Computed values

At the MACE-MPA-0 (machine-learned potential) level, Al<sub>3</sub>In<sub>2</sub>As<sub>3</sub>P<sub>2</sub> [Imm2, orthorhombic] shows a K<sub>0</sub> of 75 GPa. According to DFT-r2SCAN, the (100) surface of Cu2TlTe2 [I4/mmm] (5.9 Å film) has a calculated E<sub>g</sub> of 0.0 eV.